Simulation summary

CCHCH2CCCHCHC* → CCH2CHC* + CCHCHC* on Ru(0001) was studied in harmonic transition-state theory on RPBE//rev-vdW-DF2 (remark: close to its periodic image, so may depend on the cell's size), where its log10(kf/s⁻¹) at 200 °C equals 4.4, its log10(kf/s⁻¹) at 300 °C equals 5.9, its log10(kf/s⁻¹) at 400 °C equals 7.0 and its log10 of the reverse reaction rate per site in s⁻¹ at unit coverages and 300 °C equals 0.6.

the elementary step NH2* → NH* + H* on NH-precovered Mo(110) (7.1 NH/nm²) (1.12 nm² of surface per periodic cell) was studied in harmonic transition-state theory on optB88-vdW//rev-vdW-DF2 (remark: the same calculation in rev-vdW-DF2 missed its lab check on clean surfaces' barriers; the layer has a lower arrangement that the search missed; the barrier may be too high, as the path starts above the reactants' lowest state; the layer rearranges into a lower form than its reference; the search may have missed a lower arrangement of the layer), where its log10(kf/s⁻¹) at 200 °C equals 7.6, its log10(kf/s⁻¹) at 300 °C equals 8.5 and its log10(kf/s⁻¹) at 400 °C equals 9.2.